First-principles data

the elementary step *SiH3Cl → *SiH3 + *Cl on Si-terminated C54-TiSi2(111) in the presence of 1.7 preadsorbed C6H6 per nm² (slab cell with a surface area of 1.82 nm²) was studied in r²SCAN+rVV10//rev-vdW-DF2 (remark: not checked against measurements; a pose with a barely broken bond is lower; an adsorbed state may be short-lived), where its reaction energy for separately adsorbed reactants and products equals -0.22 eV.